Formula & Space group & Theory & Energy above competing phases [meV/atom] & Cohesive energy [eV/atom] \\
\hline
Li$_2$Sc$_2$W$_3$TeO$_{16}$ & P2, monoclinic & r2SCAN meta-GGA & -2 & 5.95 \\